When In4AsSe3 (I4/mmm, tetragonal) is calculated with r2SCAN+rVV10, the ΔEf is -0.5 eV/atom.
When Sc6RuCu (I4/mmm, tetragonal) is calculated with r2SCAN, the 3d-projected electron count per Sc site in the occupied bands is 1.9, the normalized first moment of the occupied Sc 3d projected density of states about EF is -1.21 eV, the 4d-projected electron count per Ru site in the occupied bands is 7.6, the normalized first moment of the occupied Ru 4d projected density of states about EF is -2.14 eV, the 3d-projected electron count per Cu site in the occupied bands is 9.7 and the normalized first moment of the occupied Cu 3d projected density of states about EF is -3.39 eV.
We ran r2SCAN on Ca2Ag3Ga4Al (P-4m2, tetragonal) and found that its reflectance at 450 nm is 47 %, its reflectance at 550 nm is 51 %, its reflectance at 633 nm is 62 % and its reflectance at 650 nm is 65 %.
When Cs2MgMnCl6 (Fm-3m, cubic) is calculated with r2SCAN+U+rVV10, the conduction-band effective mass is 0.41 m_0.
When La2SiO4(CN2) (P-1, triclinic) is calculated with HSE06, the calculated min. direct gap is 5.20 eV and the calculated band gap in the presence of spin-orbit coupling is 5.19 eV.
When ZrPtAl2 (Pnma, orthorhombic) is calculated with r2SCAN, the plasma frequency is 1.63 eV, the Fermi-surface rms average of vF is 3.54 ×10⁵ m/s, the bulk resistivity × electron mean free path is 69.5 ×10⁻¹⁶ Ω m², the ωp,min is 1.23 eV, the ωp,max is 1.87 eV and the electrical resistivity times electron mean free path (ρ·λ) for transport along the best axis is 52.0 ×10⁻¹⁶ Ω m².
When NaPuMoO4(SO4) (I-4, tetragonal) is calculated with r2SCAN, the S–O nearest-neighbor distance is 1.49 Å, the Mo–O nearest-neighbor distance is 1.77 Å, the Pu–O nearest-neighbor distance is 2.38 Å and the Na–O nearest-neighbor distance is 2.48 Å.
We ran r2SCAN on Y12Co6In (Im-3, cubic) and found that its calculated Eg is 0.0 eV.